Simulation summary

Formula & Case & Functional & Remark & Result \\
\hline
free-standing (001) slab of polar orthorhombic (Pca21) Hf$_{0.5}$Zr$_{0.5}$O$_{2}$ with 2 cation layers & polar axis c, Hf and Zr in alternate planes, with 2 H2O taken up on each face and 1 × (H⁺ taken off on the positive face and H⁺ added on the negative face) per 26 Å² cell & PBEsol on r²SCAN+rVV10 geometries & not checked against measurements; rough, as the bare film leaves this phase & energy change from the bare film (per cell, taking up H2O, negative if favorable) -5.227 eV \\
free-standing (001) slab of polar orthorhombic (Pca21) ZrO$_{2}$ with 2 cation layers & polar axis c, with 1 × (OH⁻ added on the positive face and H⁺ added on the negative face) per 27 Å² cell & LDA on r²SCAN+rVV10 geometries & not checked against measurements; it may have no barrier to the lower form; rough, as the bare film leaves this phase; only metastable & energy change from the bare film (per pair of charges put on the faces, taking up H2O, negative if favorable) -1.339 eV \\
a free-standing (001) film of 6 cation layers cut from polar orthorhombic (Pca21) HfO2 & polar axis c, 1×2 cell, with 1 × (O²⁻ added on the positive face and O²⁻ taken off on the negative face) per 52 Å² cell & LDA on r²SCAN+rVV10 geometries & not checked against measurements; rough, as the bare film leaves this phase & energy change from the bare film (per pair of charges put on the faces, negative if favorable) 2.692 eV \\